Calculated properties

Within PBE0-D3(BJ), gaseous SnBr2 is found to have a dipole moment of the molecule, μ of 2.89 D, a highest occupied molecular orbital eigenvalue, ε_HOMO of -7.69 eV, a calculated HOMO-LUMO energy gap of 4.48 eV, a zero-point vibrational correction of 3.4 kJ/mol, a S°(298 K) of 326 J/(mol K) and an ω of the strongest IR band (harmonic) of 241 cm-1. An O atom (neighbours Zn at 1.95 Å (which has 4 O), In at 2.04 Å (4 O), In at 2.11 Å (6 O); 3.3 Å from the defect) at an O vacancy (charge +1; the missing O was bonded to 2 In and 1 Ga; nearest metals Ga at 1.8 Å, In at 2.0 Å, In at 2.9 Å, In at 3.3 Å and Zn at 3.3 Å) in amorphous In-Ga-Zn oxide (In:Ga:Zn = 3:1:1) was studied in HSE06 on r2SCAN geometries (remark: not checked against measurements; a learned potential made the glass; this form is never the stable one in HSE06), where its ¹⁷O a_iso equals -36.9 MHz, its ¹⁷O hyperfine principal value (smallest in magnitude) equals -28.5 MHz, its ¹⁷O hyperfine principal value (intermediate in magnitude) equals -28.6 MHz and its ¹⁷O hyperfine principal value (largest in magnitude) equals -53.5 MHz. amorphous InGaZnO4 (no defects, quench #6) was studied in LAK ΔSCF on r2SCAN geometries (remark: such values missed their lab check; a learned potential made the glass), where its mean O 1s − In 3d core-level binding energy difference minus that of crystalline In2O3 equals 0.16 eV, its avg. O 1s − Ga 2p BE separation shift (sample minus β-Ga2O3 crystal) equals -0.25 eV and its mean O 1s − Zn 2p core-level binding energy difference minus that of crystalline ZnO equals -0.39 eV. The etch step (*O)2SiF2 + CH3F(g) → (*O)SiF3 + *OCH3 (CH3F breaking the Si-O back bond; once the site has reacted with 1 HF) on amorphous SiO2 with a surface OH concentration of 4.1 × 10¹⁴ cm⁻² (1.45 nm² slab cell, reaction at the Si with starting bonds of 1.57 and 1.58 Å to F and 1.60 and 1.61 Å to O, of which the 1.61 Å one is cleaved) was studied in transition-state theory on HSE06-D3(BJ)//r2SCAN+rVV10 (remark: r2SCAN+rVV10 missed its lab check on barriers; one patch of a glass that a learned potential made; one site of one small amorphous model; the surface is metastable, as it has a lower form), where its log10 of the forward rate per vacant site (s⁻¹) from the gas at a reactant partial pressure of 1 Torr and 25 °C equals -35.7, its log10 of the forward rate per vacant site (s⁻¹) from the gas at a reactant partial pressure of 1 Torr and 250 °C equals -19.7, its log10 of the forward rate per vacant site (s⁻¹) from the gas at a reactant partial pressure of 1 Torr and 600 °C equals -10.9, its log10 k (k in s⁻¹, reaction from the adsorbed state, 25 °C) equals -31.0, its log10 k (k in s⁻¹, reaction from the adsorbed state, 250 °C) equals -12.8 and its log10 k (k in s⁻¹, reaction from the adsorbed state, 600 °C) equals -3.1. Within DLPNO-CCSD(T)/CBS//B3LYP-D4 plus ωB97M-V/SMD solvation, the Si(NH2)2F-NHSiH3 + NH3 reaction in water (Si–N bond breaking, silicon nitride cluster model) (3 added explicit waters, c(etchant) = 1 mol/L, along the associative path) (remark: this method missed its lab check) is found to have a free energy ΔG of the fourth reaction intermediate referenced to infinitely separated reactants (adduct, 25 °C) of 75.7 kJ/mol, a relative Gibbs energy of TS5 (H transfer, 25 °C, separated reactants = 0) of 78.1 kJ/mol, a relative Gibbs energy of intermediate 5 (adduct, 25 °C, separated reactants = 0) of 70.8 kJ/mol, a TS6 Gibbs energy vs. free reactants (Si-N bond rupture, 25 °C) of 81.5 kJ/mol and a ΔGPC relative to isolated reactants (T = 25 °C) of 8.6 kJ/mol. the gas-phase dissociative ionization e⁻ + GaMe(iPr) → Ga(iPr)⁺ + CH3 + 2 e⁻ was studied in PBE0-D3(BJ)//ωB97X-D3(BJ) (remark: not checked against measurements), where its thermodynamic threshold (T = 0 K) equals 8.41 eV. Within a collision-limit estimate on CCSD(T)//PBE0-D3(BJ), the gas-phase reaction GaH2(OH) → GaH(OH) + H (remark: not checked against measurements) is found to have a log10 k∞ (s⁻¹), upper bound, 200 °C of -20.4, a log10 k∞ (s⁻¹), upper bound, 300 °C of -14.0 and a log10 k∞ (s⁻¹), upper bound, 400 °C of -9.4. Within LDA, rutile-type TiO2 with 2 Sc and 1 Mo substituted on the Ti sublattice per 8-formula-unit cell (lowest-energy atomic arrangement found, Imm2 after optimization at zero stress, referred to ideal rutile axes a ≤ b) (remark: the same calculation in PBEsol on the r2SCAN+rVV10 structure missed its lab check) is found to have an optical relative permittivity parallel to a of 6.17, an ε∞ along b of 6.17 and an ε∞ (E ∥ c) of 6.93. An ordered monolayer of the thiol C12H26S (R-SH → RS* + ½ H2, R = dodecyl) on bare Ir(111) surface (3.93 molecules/nm², 1 per cell) was studied in BEEF-vdW on rev-vdW-DF2 geometries (remark: this kind of calculation missed its lab check; such changes were mostly too negative), where its work function shift relative to the uncoated surface equals -1.83 eV. The etch step (*N)3Si(NH2) + H2O(g) → (*N)3Si(OH) + NH3(g) (H2O replacing NH2) on β-Si3N4(10-10) with 4.5 NH2 and 4.5 NH per nm² (1.32 nm² cell) was studied in RPBE//r2SCAN+rVV10 (remark: r2SCAN+rVV10 missed its lab check on barriers), where its forward barrier from the adsorbed state equals 1.44 eV, its transition-state energy relative to the separated reactants equals 1.25 eV and its transition-state energy relative to the adsorbed products equals 1.94 eV. the gas-phase dissociative ionization e⁻ + AlMe(NMe2)2 → AlMe(NMe2)⁺ + NMe2 + 2 e⁻ was studied in r2SCAN-D4//ωB97X-D3(BJ) (remark: not checked against measurements), where its thermodynamic threshold (T = 0 K) equals 9.98 eV. the reaction CH3CH2OH* → CH2CH2OH* + H* on Rh(111) was studied in harmonic transition-state theory on rev-vdW-DF2 (remark: this method missed its lab check on barriers), where its log10(kf/s⁻¹) at 200 °C equals 6.5, its log10(kf/s⁻¹) at 300 °C equals 7.5, its log10(kf/s⁻¹) at 400 °C equals 8.1, its log10 of the reverse rate constant in s⁻¹ at 300 °C, per site at unit coverages equals 7.3 and its log10 of the probability of reaction per surface impingement from the gas at 300 °C equals -2.6. Within ωB97M-V//PBE0-D3(BJ), the gas-phase reaction NH2F → NHF + H (remark: not checked against measurements) is found to have a bond dissociation enthalpy, ΔH_298 of 377.4 kJ/mol, a free energy change ΔG for the reaction at 298 K, 1 bar of 343 kJ/mol, a free energy change ΔG for the reaction at 500 K, 1 bar of 319 kJ/mol and a free energy change ΔG for the reaction at 700 K, 1 bar of 293 kJ/mol. A boron interstitial (B_i) in NiAl intermetallic (Pm-3m, no. 221) (B at its preferred site, with 2 Ni and 4 Al in its coordination shell) was studied in r²SCAN, where its shortest B-Ni interatomic distance equals 1.79 Å, its shortest B-Al interatomic distance equals 2.13 Å and its distance from B to the nearest ideal Ni lattice site equals 1.43 Å. Within r2SCAN+rVV10, the etch step (*Si)3SiCl + HCl(g) → (*Si)2SiCl2 + *SiH (HCl breaking the Si-Si back bond) on Si(111), with one Cl on each top Si atom (1.15 nm² cell) (remark: not checked against measurements; other bonds change too) is found to have a ΔE_rxn (separated reactants → product) of 1.11 eV. An O atom (bonded to 2 In and 1 Ga at 1.86 to 2.13 Å) in amorphous phase of In-Ga-Zn-O with 2:2:1 cation stoichiometry (no defects, quench #5) was studied in LAK on r2SCAN geometries (remark: such values missed their lab check; a learned potential made the glass), where its ¹⁷O C_Q equals 3.65 MHz. Within LAK + Landauer transport, Ru at the (221)[1-10] Σ9 STGB of fcc Cu (substitutional (Cu replaced), solute loading 2.61 atoms per nm²) (remark: the same calculation in r2SCAN missed its lab check on pure metals' clean boundaries; the solute hardly binds there; the solute's site lies off the boundary plane; may not be converged) is found to have a RA_doped − RA_clean of 0.35 fΩ m², a RA of 0.605 fΩ m², an electron reflection coefficient R (mean) of 40.8 % and an areal Landauer conductance of 0.6741 ×10¹⁵ S/m². Nitrogen on the aluminum site (NAl) in wurtzite AlN (charge +1, spin 1/2, about Cs symmetry, nucleus: N with 1 N at 1.45 Å and 3 Al at 1.98 to 2.09 Å, 1.45 Å from the atom with the most spin, mean of 2 alike) was studied in HSE06, where its l = 1 component of the spin population in the atom's PAW sphere equals 0.037 electrons. Tungsten replacing silicon (WSi) in 4H-CSi (P6_3mc, no. 186) (4H, Si(k) site, q = +2, free-carrier scattering neglected, directionally averaged) was studied in r2SCAN + T-matrix and Boltzmann transport (remark: this method missed its lab check on dopants that give free carriers; the defect's scattering is probably a little low), where its defect concentration at which κ_latt(300 K) is 10% below its defect-free value equals 8.2e+17 per cm³ and its defect concentration at which κ_latt(300 K) is 50% below its defect-free value equals 2.6e+19 per cm³. Within HSE06 (partly with r2SCAN force constants) + T-matrix and Boltzmann transport, niobium replacing gallium (NbGa) in zinc blende AsGa (neutral defect with 2 unpaired electrons) (remark: the same calculation in r2SCAN missed its lab check; leaves out scattering by the defect's spin or reorientation; from a small supercell, whose images affect the defect strongly) is found to have a defect concentration at which κ_latt(300 K) is 10% below its defect-free value of 2e+19 per cm³ and a defect concentration at which κ_latt(300 K) is 50% below its defect-free value of 3.5e+20 per cm³. Within LAK on r2SCAN geometries, an O atom (bonded to 2 In and 2 Zn; 3.13 Å from the defect) at interstitial H (charge -1; as a hydroxyl; nearest metals Zn at 2.4 Å, In at 2.6 Å, In at 2.7 Å, In at 2.7 Å and In at 2.8 Å) in amorphous phase of In-Ga-Zn-O with 5:1:3 cation stoichiometry (remark: such values missed their lab check; a learned potential made the glass; it may ionize in a larger cell; metals trap two of the electrons, and in HSE06 such forms are almost never as stable as charge +1) is found to have a ¹⁷O C_Q of -2.38 MHz. the gas-phase dissociative ionization e⁻ + MoCp2Br → MoCp2⁺ + Br + 2 e⁻ was studied in B2GP-PLYP-D3(BJ)//ωB97X-D3(BJ) (remark: not checked against measurements), where its thermodynamic threshold (T = 0 K) equals 9.05 eV. Within ωB97M-V//ωB97X-D3(BJ), the unimolecular decomposition RuO2F⁻ → F⁻ + RuO2 in vacuum (remark: not checked against measurements) is found to have a 0 K dissociation energy of 3.74 eV. A Zn atom (bonded to 5 O at 1.97 to 2.34 Å) in amorphous phase of In-Ga-Zn-O with 5:1:6 cation stoichiometry (no defects, quench #1) was studied in HSE06 on r2SCAN geometries (remark: such values missed their lab check; a learned potential made the glass), where its ⁶⁷Zn quadrupolar coupling constant C_Q equals 16.6 MHz. Within BEEF-vdW on rescaled rev-vdW-DF2 geometries, Cl filling a single Ni vacancy 3.8 Å beneath the δ-Ni2Si(100) surface with Ni termination (cell edges b₀ < a₀ < c₀, Cl sits off the site in the optimized structure) (remark: the same calculation in rev-vdW-DF2 missed its lab check on pure metals; the clean slab may be magnetic) is found to have a substitution energy with Cl referenced to HCl(g) − ½ H2(g) and Ni to ferromagnetic bulk Ni of 4.51 eV. Within ωB97M-V//ωB97X-D3(BJ), the gas-phase dissociative electron attachment e⁻ + GaH3(NMe3) → GaH2(NMe3)⁻ + H (remark: not checked against measurements) is found to have a thermodynamic threshold (T = 0 K) of 3.01 eV. The reaction FC6H4NH2 → C6H5FN* + H* (by N-H scission) on clean Mo(110) surface (1.12 nm² supercell, gas pressure 10 Pa) was studied in transition-state theory on optB88-vdW//r2SCAN+rVV10 (remark: r2SCAN+rVV10 missed its lab check on sticking probabilities), where its Arrhenius activation energy referenced to the adsorbed state at 250 °C equals 0.75 eV, its log10[k(250 °C)/s⁻¹] for the adsorbed precursor state reacting equals 6.2, its log10 of the rate constant of the reverse reaction in s⁻¹ at 250 °C equals 0.6 and its log10 of the probability of reaction per gas-surface collision at 250 °C equals 0.0. Interstitial Zr in ZrSi2 (Cmcm) was studied in PBEsol (remark: the same calculation in r2SCAN missed its lab check on diffusion in compounds; a lower path may exist), where its activation energy for migration along [001] equals 0.50 eV, its activation enthalpy for diffusion parallel to c, ΔHf + ΔHm, at stoichiometry and 300 °C equals 6.76 eV and its transition-state energy for migration along the c axis, referenced to the unreconstructed defect equals 0.50 eV. P42/nmc tetragonal ZrO2, Be on 3.12% of cation sites, compensating O vacancies on 1.56% of O sites (lattice-matched to the polar phase's (001) plane under 0% biaxial strain, own minimum-energy orientation, cation disorder from a single Zr31BeO63 SQS) was studied in r2SCAN+rVV10 (remark: the tetragonal cell is distorted, and is tetragonal only on average), where its effective CN of Be equals 3.9, its d_mean(Be), bond length equals 1.674 Å, its effective CN of Zr equals 6.4, its d_mean(Zr), bond length equals 2.142 Å, its effective CN of O equals 3.1 and its d_mean(O), bond length equals 2.117 Å. Within r²SCAN, an O atom (bonded to 4 In; 2.75 Å from the defect) at an O vacancy holding two H (charge +2; as one H on metal and a hydroxyl; the missing O was bonded to 3 In and 1 Zn; nearest metals Zn at 1.9 Å, In at 2.1 Å, In at 2.2 Å, In at 2.4 Å and In at 3.6 Å) in amorphous phase of In-Ga-Zn-O with 4:1:1 cation stoichiometry (remark: not checked against measurements; a learned potential made the glass; without the cell's charged background, about 0.2 eV higher per unit of positive charge; with the core hole its sign may differ) is found to have an O 1s BE shift (initial state only) vs. mean O BE of the defect-free film of -0.27 eV and an initial-state O 1s core-level shift (CLS) from the same atom's binding energy in the pristine structure of 0.05 eV. Within HSE06 on r2SCAN geometries (VASP), Au in an interstitial site at the intrinsic (111) stacking fault in Ge (Fd-3m, no. 227) (defect charge of +1) (remark: not checked against measurements; the reference site may not be converged) is found to have a segregation energy at the lowest-energy site in the fault (negative = bound) of -0.230 eV. Within HSE06, As on Zr's site in monoclinic ZrO2 (P21/c) (charge -2, spin 1/2, about C1 symmetry, nucleus: O with 3 Zr at 2.06 to 2.16 Å, 2.97 Å from the atom with the most spin) (remark: this charge is never the stable one) is found to have a smallest-magnitude principal value of the ¹⁷O hyperfine tensor of -10.7 MHz, an intermediate-magnitude principal value of the ¹⁷O hyperfine tensor of -10.8 MHz, a largest-magnitude principal value of the ¹⁷O hyperfine tensor of -16.1 MHz and a core-polarisation term of the isotropic ¹⁷O HFCC of 1.10 MHz.